Calculated properties

compound	system	theory	remark	result
OCFO(a) → CO2(a) + F(a) on the Ir(100) facet	-	harmonic transition-state theory on RPBE//rev-vdW-DF2	the saddle is mainly another motion than the bond's breaking	log10 k_fwd (s⁻¹) at 200 °C 4.3; log10 k_fwd (s⁻¹) at 300 °C 5.9; log10 k_fwd (s⁻¹) at 400 °C 7.0; log10(k_rev/s⁻¹) at 300 °C, per site at unit coverages 10.2
reaction Zr(CH3O)(MeCp)2(CH3)* + H* → Zr(CH3O)(MeCp)(CH3)* + MeCpH* on Si-terminated ZrSi2(021) (axes c < a < b)	MeCpH: 1-methylcyclopentadiene	harmonic transition-state theory on RPBE//rev-vdW-DF2	the path may rise further; only an estimate, as no saddle converged	log10 of the forward rate constant in site⁻¹ s⁻¹ at 200 °C and unit coverages -10.1; log10 of the forward rate constant in site⁻¹ s⁻¹ at 300 °C and unit coverages -6.0; log10 of the forward rate constant in site⁻¹ s⁻¹ at 400 °C and unit coverages -3.1; log10(k_rev/s⁻¹) at 300 °C, per site at unit coverages 0.1
reaction Al(iPr-amd)I* → AlI* + iPr-amd* on Al-terminated Ni2Al3(10-11)	iPr-amd: N,N'-diisopropylacetamidinate	harmonic transition-state theory on optB88-vdW//rev-vdW-DF2	the same calculation in rev-vdW-DF2 missed its lab check on barriers	log10 k_fwd (s⁻¹) at 200 °C -3.6; log10 k_fwd (s⁻¹) at 300 °C -0.6; log10 k_fwd (s⁻¹) at 400 °C 1.5; log10(k_rev/s⁻¹) at 300 °C, per site at unit coverages -3.1
CH3CH2I(a) → CH3CHI(a) + H(a) on the Rh(111) surface with a preadsorbed iodine density of 5.0 atoms/nm²	slab area 1.01 × 10⁻¹⁴ cm² per cell	harmonic transition-state theory on rev-vdW-DF2	this method missed its lab check on clean surfaces' barriers	log10 k_fwd (s⁻¹) at 200 °C 3.0; log10 k_fwd (s⁻¹) at 300 °C 4.6; log10 k_fwd (s⁻¹) at 400 °C 5.8; log10(k_rev/s⁻¹) at 300 °C, per site at unit coverages 6.8; log₁₀ of the reaction probability per gas-surface collision at 300 °C, without blocking by the layer -7.6
reaction Al(CH3CH(CH2)CH3)3* → Al(CH3CH(CH2)CH3)2* + CH3CH(CH2)CH3* on Al-terminated θ-CuAl2(001) precovered with 2.7 (Cp) per nm²	slab area 1.83 × 10⁻¹⁴ cm² per cell	harmonic transition-state theory on rev-vdW-DF2	this method missed its lab check on clean surfaces' barriers; the barrier may be too high, as the path starts above the reactants' lowest state; a lower path, on which other bonds change too, may exist; may be too fast, as any rise to the separated fragments isn't counted	log10 k_fwd (s⁻¹) at 200 °C -4.8; log10 k_fwd (s⁻¹) at 300 °C -1.8; log10 k_fwd (s⁻¹) at 400 °C 0.3; log₁₀ of the reaction probability per gas-surface collision at 300 °C, without blocking by the layer -11.1
dissociation CH3* → CH2* + H* on the mixed Co/Si-terminated CoSi(100) surface precovered with 6.8 CH3 per nm²	slab area 1.17 × 10⁻¹⁴ cm² per cell	harmonic transition-state theory on RPBE//rev-vdW-DF2	the layer rearranges into a higher form than its reference, and a lower one may exist	log10 k_fwd (s⁻¹) at 200 °C 8.1; log10 k_fwd (s⁻¹) at 300 °C 8.9; log10 k_fwd (s⁻¹) at 400 °C 9.5; log10(k_rev/s⁻¹) at 300 °C, per site at unit coverages 11.5
loss of one H atom from adsorbed N2H4 to the Mo(110) surface, leaving NH2NH* and H*, at a PF3 precoverage of 3.6 per nm²	slab area 1.12 × 10⁻¹⁴ cm² per cell	harmonic transition-state theory on optB88-vdW//rev-vdW-DF2	the same calculation in rev-vdW-DF2 missed its lab check on clean surfaces' barriers; the barrier may be too high, as the path starts above the reactants' lowest state	log10 k_fwd (s⁻¹) at 200 °C 5.2; log10 k_fwd (s⁻¹) at 300 °C 6.6; log10 k_fwd (s⁻¹) at 400 °C 7.5; log10(k_rev/s⁻¹) at 300 °C, per site at unit coverages -3.0
surface step ZrCl4* + AlI3* → AlClI3* + ZrCl3* at the Al-terminated (110) facet of D0_23-type ZrAl3	-	harmonic transition-state theory on r2SCAN+rVV10//rev-vdW-DF2	the same calculation in rev-vdW-DF2 missed its lab check on barriers; a lower path, on which other bonds change too, may exist; a much lower path may exist; further bonds break past the saddle	log10 of the forward rate constant in site⁻¹ s⁻¹ at 200 °C and unit coverages -12.5; log10 of the forward rate constant in site⁻¹ s⁻¹ at 300 °C and unit coverages -8.0; log10 of the forward rate constant in site⁻¹ s⁻¹ at 400 °C and unit coverages -4.8; log10(k_rev/s⁻¹) at 300 °C, per site at unit coverages 5.7
reaction Ru(chd)(CO)* → Ru(chd)* + CO* on Ru(10-15)	chd: 1,3-cyclohexadiene	harmonic transition-state theory on rev-vdW-DF2	this method missed its lab check on barriers; an adsorbate's ring lies on the surface, and has nearly left its metal	log10 k_fwd (s⁻¹) at 200 °C 12.1; log10 k_fwd (s⁻¹) at 300 °C 12.4; log10 k_fwd (s⁻¹) at 400 °C 12.6
the reaction SiCl4* → SiCl3* + Cl* on Si-terminated NbSi2(10-12) precovered with 9.1 Cl per nm²	1.53 nm² cell	harmonic transition-state theory on RPBE//rev-vdW-DF2	the surface itself rearranges; the layer rearranges into a lower form than its reference; the layer has a lower arrangement that the search missed; the barrier may be too high, as the path starts above the reactants' lowest state; counts from the reactant's rearranged layer; the top may be too high, as its layer is in a higher form than the reactant's; the search may have missed a lower arrangement of the layer; may include a further rebuilding of the surface; the barrier may be too low, as DFT didn't follow the whole path; may be too fast, as any rise to the separated fragments isn't counted; the reactant is unbound in this method, so this means little	log10 k_fwd (s⁻¹) at 200 °C -17.7; log10 k_fwd (s⁻¹) at 300 °C -12.4; log10 k_fwd (s⁻¹) at 400 °C -8.6
surface decomposition of CH3N* to CH3* + N* on the Al termination of NiAl(100)	-	harmonic transition-state theory on r2SCAN+rVV10//rev-vdW-DF2	the same calculation in rev-vdW-DF2 missed its lab check on barriers	log10 k_fwd (s⁻¹) at 200 °C -2.6; log10 k_fwd (s⁻¹) at 300 °C 0.3; log10 k_fwd (s⁻¹) at 400 °C 2.4; log10(k_rev/s⁻¹) at 300 °C, per site at unit coverages -11.4
the reaction CH3Cl* → CH3* + Cl* on Mo/Si-terminated tetragonal MoSi2(110)	-	harmonic transition-state theory on rev-vdW-DF2	this method missed its lab check on barriers	log10 k_fwd (s⁻¹) at 200 °C 6.7; log10 k_fwd (s⁻¹) at 300 °C 8.0; log10 k_fwd (s⁻¹) at 400 °C 8.9; log10(k_rev/s⁻¹) at 300 °C, per site at unit coverages -1.8; log10 of the reactive sticking coefficient at 300 °C -1.2
decomposition of SiCl3OC(CH3)(CHC(CH3)(O))* into SiCl2OC(CH3)(CHC(CH3)(O))* and Cl* on the Sc/Si termination of ScSi(010) (c < a < b axis convention)	-	harmonic transition-state theory on RPBE//rev-vdW-DF2	a lower, chelated state may have been missed; it probably has a faster way to split	log10 k_fwd (s⁻¹) at 200 °C 12.1; log10 k_fwd (s⁻¹) at 300 °C 12.3; log10 k_fwd (s⁻¹) at 400 °C 12.4
MoP(PF3)3* dissociation to Mo(PF3)3* and P* on the Mo/N termination of β-Mo2N(001)	-	harmonic transition-state theory on rev-vdW-DF2	this method missed its lab check on barriers; the program warned about an electronic state; no saddle was found on the path	log10 k_fwd (s⁻¹) at 200 °C 9.9; log10 k_fwd (s⁻¹) at 300 °C 10.3; log10 k_fwd (s⁻¹) at 400 °C 10.7; log10(k_rev/s⁻¹) at 300 °C, per site at unit coverages 11.2
reaction Hf(MeCp)2(NH3)* → Hf(MeCp)2(NH2)* + H* on Hf/N-terminated HfN(100)	-	harmonic transition-state theory on RPBE//rev-vdW-DF2	-	log10 k_fwd (s⁻¹) at 200 °C 9.4; log10 k_fwd (s⁻¹) at 300 °C 10.1; log10 k_fwd (s⁻¹) at 400 °C 10.6; log10(k_rev/s⁻¹) at 300 °C, per site at unit coverages -9.6
the reaction SiH3CH3* → SiH2CH3* + H* on Si-terminated CoSi2(111) precovered with 6.3 CH2CHCH2 per nm²	1.12 nm² cell	harmonic transition-state theory on rev-vdW-DF2	this method missed its lab check on clean surfaces' barriers; the surface itself rearranges; the search may have missed a lower arrangement of the layer; no saddle was found on the path	log10 k_fwd (s⁻¹) at 200 °C -11.3; log10 k_fwd (s⁻¹) at 300 °C -7.2; log10 k_fwd (s⁻¹) at 400 °C -4.4; log₁₀ of the reaction probability per gas-surface collision at 300 °C, without blocking by the layer -19.4